Computed values

one ruthenium atom incorporated on the silicon sublattice of Ti5Si3 at 2.6 Å below the Si/Ti-terminated (0001) face was studied in rev-vdW-DF2 (remark: this method missed its lab check on pure metals; run without spin, though it may be magnetic; reference state: run without spin, though it may be magnetic), where its impurity segregation energy, E(this site) − E(same site type 5.1 Å deep) equals -0.36 eV.

Mn substituting for Zr at the cation-centred (111) coherent twin boundary in ZrN (zirconium(III) nitride) [Fm-3m, No. 225] was studied in DFT (r2SCAN) (remark: not checked against measurements; the reference site may not be converged), where its E_seg at the site nearest the fault plane, negative for binding equals 0.557 eV, its ΔE_seg (most favorable site near the fault, negative = segregation favored) equals -0.020 eV and its Δγ per 1% of sites (dilute random solution estimate) equals 7.6 mJ/m².

one Mg atom replacing one Al atom 2.9 Å under the Al-terminated (100) face of NiAl was studied in RPBE on rescaled rev-vdW-DF2 geometries (remark: the same calculation in rev-vdW-DF2 missed its lab check on pure metals), where its impurity segregation energy, E(this site) − E(same site type 5.7 Å deep) equals -0.20 eV.

Zr substituting for one Si atom at a depth of 0.4 Å in Sc-terminated ScSi(010) (in the c < a < b setting) was studied in RPBE on rescaled rev-vdW-DF2 geometries (remark: the same calculation in rev-vdW-DF2 missed its lab check on pure metals; not fully relaxed; reference state: run without spin, though it may be magnetic), where its impurity segregation energy, E(this site) − E(same site type 5.4 Å deep) equals -0.72 eV.

Bi substituting for C at an intrinsic stacking fault (ISF) on (111) in C (carbon) [Fd-3m, No. 227] (0 charge state, its own carrier present, heavy-doping regime) was studied in PBEsol on r²SCAN geometries (remark: not checked against measurements), where its E_seg at the site nearest the fault plane, negative for binding equals -1.102 eV.

a δ-Ni2Si(100) slab with one atom of its terminating Ni plane replaced by Rh (c > a > b cell setting) was studied in BEEF-vdW on rescaled rev-vdW-DF2 geometries (remark: the same calculation in rev-vdW-DF2 missed its lab check on pure metals; run without spin, though it may be magnetic), where its impurity segregation energy, E(this site) − E(same site type 4.4 Å deep) equals 0.08 eV.

Within PBEsol on rescaled r²SCAN geometries (VASP), interstitial chromium at an extrinsic stacking fault (ESF) on the (111) plane of Ge (germanium) [Fd-3m, No. 227] (charge state +1) (remark: not checked against measurements) is found to have a segregation energy (on the site in or beside the fault that is lowest in r2SCAN, but not in this method, negative if bound) of -0.007 eV.